We ran r2SCAN ΔSCF on nickel in an interstitial position in monoclinic hafnium oxide (P2<sub>1</sub>/c, monoclinic) (charge 0, atom: Hf with 7 O at 2.05 to 2.32 Å and 1 Ni at 2.59 Å, 2.6 Å from the defect) (remark: such values missed their lab check, which had only other elements; the frozen core may make Hf's shifts 10 to 20% too large) and found that its core-level Hf 4f binding-energy shift (relative to the perfect crystal) is -0.49 eV, its initial-state part of the Hf 4f shift (relative to the perfect crystal) is -0.21 eV and its final-state (screening) part of the Hf 4f shift (relative to the perfect crystal) is -0.28 eV.
We ran HSE06 ΔSCF on a Hf atom (bonded to 6 O at 2.03 to 2.25 Å and 1 H at 2.04 Å; bonded to the added H; 1.0 Å into the monoclinic HfO2 from the interface) at an O vacancy with added 2 H (charge 0; 0.3 Å into the amorphous SiO2 from the interface) in a stack of monoclinic HfO<sub>2</sub>(001)/amorphous SiO<sub>2</sub> stack (remark: atoms' shifts narrowly missed their lab check; one small model of the interface; atoms move off their sites; the frozen core made Hf's shifts 21% too large in test molecules) and found that its core-level Hf 4f binding-energy shift (relative to the mean line inside the monoclinic HfO2 without the defect) is 0.17 eV.
We ran r2SCAN ΔSCF on HSE06 geometries on a Hf atom (bonded to 6 O at 1.99 to 2.71 Å; 2.2 Å from the defect's centre; 0.7 Å into the amorphous HfO2 from the interface) at an O vacancy (charge +2; 0.3 Å into the amorphous Al2O3 from the interface) in a stack of amorphous HfO<sub>2</sub> on an amorphous Al<sub>2</sub>O<sub>3</sub> substrate (remark: atoms' shifts narrowly missed their lab check; one small model of the interface; includes a wider rearrangement of the stack; atoms move off their sites; the defect has rebonded away from its first site; the frozen core made Hf's shifts 21% too large in test molecules; not converged with the cell's size) and found that its core-level Hf 4f binding-energy shift (relative to the mean line inside the amorphous HfO2 without the defect) is 0.84 eV.
When a vacancy of Zr in HfZrO4 (Pc) (polar orthorhombic phase, Hf and Zr in alternate (001) planes, charge -4, atom: Hf with 7 O at 1.98 to 2.29 Å, 3.4 Å from the defect) is calculated with HSE06 ΔSCF on r2SCAN geometries (remark: such values missed their lab check, which had only other elements; the frozen core may make Hf's shifts 10 to 20% too large), the core-level Hf 4f binding-energy shift (relative to the perfect crystal) is -0.89 eV.
We ran LAK ΔSCF on r2SCAN geometries on a Hf atom (bonded to 6 O at 2.00 to 2.31 Å and 1 F at 2.08 Å; bonded to the added F; 3.2 Å into the amorphous HfO2 from the electrode's outer plane) at interstitial F (2.5 Å into the amorphous HfO2 from the electrode's outer plane) in a stack of TiN(001)/a-HfO<sub>2</sub>/TiN(001) (+5.2 O/nm²) (remark: atoms' shifts narrowly missed their lab check; one small model of the interface; the stack has a lower, rebuilt form; includes a wider rearrangement of the stack; atoms move off their sites; the shift's zero is unsure by a few tenths of an eV; the frozen core made Hf's shifts 21% too large in test molecules) and found that its core-level Hf 4f binding-energy shift (relative to the mean line 3 to 5.5 Å from the metal in the amorphous HfO2 without the defect) is -0.09 eV.